Computed values

We ran rev-vdW-DF2 on WSbI in P-6m2 and found that its DOS near EF (about ±0.2 eV) is 0.923 states/eV per atom. We ran LDA on V2RuCoSi2 in R-3m ((0001) plane strained biaxially by -1.5%, remaining dimensions unchanged) and found that its DOS near EF (about ±0.2 eV) is 0.929 states/eV per atom. We ran PBE on Na6ZnSn2 in C2/m (+1.2% (010) biaxial strain) and found that its DOS near EF (about ±0.2 eV) is 0.131 states/eV per atom. In experiments on FePt (CuAuI type, P4/mmm), the ordered moment is 2.8 μB (for Fe, 300 K, ordered, moment parallel to c, neutron diffraction). When FePt in Pm-3m is calculated with r²SCAN (remark: not the ground state), the DOS near EF (about ±0.2 eV) is 1.079 states/eV per atom, the average Fermi velocity is 3.828 10⁵ m/s, the degree of spin polarisation around EF is -72.82 % and the largest local spin magnetic moment μ_spin is 3.195 μB. When rhodium (Rh) in P6_3/mmc is calculated with PBE, the DOS near EF (about ±0.2 eV) is 1.568 states/eV per atom and the average Fermi velocity is 3.953 10⁵ m/s. When zirconium monosulfide (ZrS) in P4/nmm (+2% (100) biaxial strain) is calculated with LDA, the DOS near EF (about ±0.2 eV) is 0.590 states/eV per atom, the average Fermi velocity is 5.394 10⁵ m/s, the elastic strain energy is 7.896 meV atom⁻¹ and the ⟨σ∥⟩ (tension positive) is 3.038 GPa. We ran PBE on CoNiGeSi in P2_1 and found that its DOS near EF (about ±0.2 eV) is 0.443 states/eV per atom. When Ag3Cu3Al2 in R-3m is calculated with vdW-DF-cx, the DOS near EF (about ±0.2 eV) is 0.271 states/eV per atom.